First-principles data

compound & space group & case & theory & remark & result \\
\hline
CsGaTe₂ & Ama2 & +1.5% shear strain between [100] and [001] & optB88-vdW & - & hole effective mass (harmonic mean over directions) 0.927 m_0 \\
Ga₄Al₃NP₆ & R3m & - & EV93 & - & hole effective mass (harmonic mean over directions) 0.347 m_0 \\
HgGaBr₄ & P1̄ & - & LDA & - & hole effective mass (harmonic mean over directions) 1.206 m_0 \\
Al₂B₆N₅P₃ & P3m1 & - & LAK & - & hole effective mass (harmonic mean over directions) 0.362 m_0 \\
Ga₂S₃ & Cm & -0.8% uniaxial strain along [001] & PBEsol & doubtful & hole effective mass (harmonic mean over directions) 1.046 m_0 \\
Cs₃NaPd₂H₄ & Amm2 & - & vdW-DF3-opt1 & doubtful & hole effective mass (harmonic mean over directions) 1.603 m_0 \\
C₁₄H₄Se₁₂ & P2₁ & on the lattice of C14H4S12 & LDA & - & hole effective mass (harmonic mean over directions) 0.990 m_0 \\
CH₃Cl₃Sn & Pnma & - & PBEsol+D3(BJ) & doubtful & hole effective mass (harmonic mean over directions) 1.742 m_0 \\
LuSeCl & Pmmn & - & LMBJ & doubtful & hole effective mass (harmonic mean over directions) 0.803 m_0 \\
MnPbTeO6 & P312 & - & r²SCAN & not the ground state & hole effective mass (harmonic mean over directions) 0.577 m_0; maximum spin magnetic moment on a single atom 2.813 μB \\
GaAlSe₂ & P6̄m2 & -3% biaxial strain in the (0001) plane, other dimensions held & rev-vdW-DF2 & - & hole effective mass (harmonic mean over directions) 0.330 m_0; median of the optical transition energies 4.745 eV; strain energy 17.77 meV per atom; average in-plane stress (tensile positive) -3.950 GPa \\
CS₂ & P4₂/mnm & at 0.5 GPa & PBEsol+D3(BJ) & doubtful & hole effective mass (harmonic mean over directions) 0.803 m_0 \\
LuBiC₃N₆ & R3 & +1% biaxial strain in the (0001) plane & PBEsol & - & hole effective mass (harmonic mean over directions) 1.488 m_0; strain energy 0.640 meV per atom; average in-plane stress (tensile positive) 0.805 GPa \\
C₂F₆Hg₂O₆S₂ & P1̄ & at 3 GPa & rVV10 & doubtful & hole effective mass (harmonic mean over directions) 5.549 m_0 \\
cubic K2TeBr6 & Fm-3m & -1% uniaxial strain along [001] & PBEsol & doubtful & hole effective mass (harmonic mean over directions) 1.368 m_0 \\
C₄O₂S₄ & P2₁/c & at 1 GPa & rVV10 & - & hole effective mass (harmonic mean over directions) 2.518 m_0 \\